Task: estimate the DFT-r2SCAN result for BiGaO3 in Cm.
Answer: volume 13.0 Å³/atom

Task: estimate the r2SCAN+rVV10 result for PdSiSe3 in C2/m.
Answer: density 5.17 g/cm³, energy above competing phases -1 meV/atom and cohesive energy 3.93 eV/atom